Benchmark for K3Sb7O9S3 (P63)

Band gap: calculated: DFT-HSE06 2.54 eV; DFT-r2SCAN 2.10 eV | expt.: 2.29 eV (optical gap, cetineite, single crystal, 298 K, optical absorption threshold)